crystal, space group, system, theory, remark, result
cubic Sc2O3, -, C on the O site (CO), DD-RSH-CAM, -, (4+/3+) thermodynamic transition level above the valence band edge 3.53 eV; (4+/3+) thermodynamic transition level below the conduction band edge 3.76 eV; (3+/2+) thermodynamic transition level above the valence band edge 3.60 eV; (3+/2+) thermodynamic transition level below the conduction band edge 3.68 eV; (2+/1+) thermodynamic transition level above the valence band edge 4.00 eV; (2+/1+) thermodynamic transition level below the conduction band edge 3.29 eV
zinc-blende BN, -, "interstitial Ru (Ru_i) diffusion, q = +2", CCSD(T) embedded in RPA+, this method missed its lab check, three-dimensional diffusion barrier 3.88 eV
HfO2, "Pca2_1, #29", "As on the O site (AsO), Wyck. 4a, frac. coords. 0.13 0.43 0.36, most defect-favoring growth limit", r2SCAN with HSE06 band edges, further charges may be stable, formation energy at the VBM for charge state +3 -2.99 eV; formation energy at the VBM for charge state +2 -0.45 eV; formation energy at the VBM for charge state +1 1.86 eV; formation energy at the VBM for charge state 0 5.04 eV; formation energy at the VBM for charge state -1 8.45 eV
ZnO, -, Ag–Li defect pair (Ag_Zn–Li_i), HSE06, -, M_tot (q = +1) 1 μ_B; M_tot (q = 0) 0 μ_B
rhombohedral YOF, "R-3m, #166", "interstitial S (S_i) diffusion, q = +2", r2SCAN, "In r2SCAN a form with the displaced host atom further from the guest, or the host further rearranged, lies up to 0.6 eV below the lowest compact form; In r2SCAN the search met a form with two or more host atoms on other elements' sites, 2.3 eV under the path's top", ΔEm for migration in the (0 0 1) plane 1.60 eV; activation barrier for 3D migration (upper bound) 3.21 eV
Fe3O2(BO3), "P2/m, #10", "(001) facet, top layer O, then 2 Fe, from the bulk band edges", r2SCAN+U, -, E_vac − E_VBM 4.47 eV
Lu5GaS9, "P-1, #2", "Ga-on-Lu antisite defect (GaLu), most favourable growth environment for this defect, position 2i, (x, y, z) = (0.04, 0.19, 0.46)", r2SCAN with HSE06 band edges, further charges may be stable, E_form (EF at midgap) 0.99 eV
BaZnSnS4, "Fdd2, #43", "N on the S site (NS), 16b site (0.03, 0.38, 0.63)", r2SCAN+rVV10 with HSE06 band edges, -, number of unpaired electrons in the +2 charge state 1; number of unpaired electrons in the 0 charge state 1; number of unpaired electrons in the -1 charge state 0.00